Task: estimate the r2SCAN+rVV10 result for the reaction O-H* + NbCl5 → O-NbCl4* + HCl (first ligand exchange) on α-cristobalite SiO2(101) with 4.9 single silanols per nm² (1.63 nm² cell).
Answer: ΔE_ZPE for the forward barrier from the adsorbed state -0.03 eV, change in zero-point energy from the separated reactants to the transition state 0.01 eV, zero-point vibrational energy (ZPVE) correction to the adsorption energy prior to reaction 0.04 eV and ΔZPE (separated reactants → separated products) -0.12 eV

Q: What does r2SCAN+rVV10 give for the reaction AlCl2* → AlCl* + Cl* (decomposition of an adsorbed fragment; the group's Cl moves to a surface Si atom that is two bonds from its site, and its Al atom bonds to a surface Si atom that is three or more bonds from its site) at the two atoms of one dimer (Si-AlCl2 and Si-Cl) on clean Si(001)-(2×1) apart from the reaction site (2.36 nm² surface cell) (remark: the saddle may be that of another motion; the surface rearranged as it relaxed)?
A: The zero-point correction to the activation barrier (from an intermediate) is -0.01 eV.

Task: estimate the r2SCAN+rVV10 result for the etch step Cl2(g) → Cl (held as an anion, near the surface but with no covalent bond to it) + Cl (on the site's own Si and its neighbour Ge), with the surface's Si-Ge parted (the first reaction of Cl2 near the Si-Si back bond of (*Ge)(*GeCl)(*Si)SiCl) on Si₀.₅Ge₀.₅(100)-(2×1) with one Cl per dimer atom (1.22 nm² surface cell) (remark: one random arrangement of the alloy).
Answer: zero-point vibrational energy correction to the barrier from the adsorbed state -0.01 eV, ZPVE correction to the saddle-point energy relative to isolated reactants 0.00 eV, zero-point energy contribution to the adsorption energy prior to reaction 0.01 eV and ZPVE correction to ΔE_rxn (product relative to separated reactants) 0.03 eV

Q: What does r2SCAN+rVV10 give for the reaction BH* → B* + H* (decomposition of an adsorbed fragment; the group's H moves to a surface Ge atom that is bonded to its site) bridging neighbouring atoms of two dimers in one row (Ge and Ge) on clean Ge(001)-(2×1) apart from the reaction site (2.56 nm² surface cell) (remark: other bonds change too; the surface rearranged as it relaxed)?
A: The zero-point correction to the activation barrier is -0.11 eV and the zero-point energy correction to the reaction energy is -0.05 eV.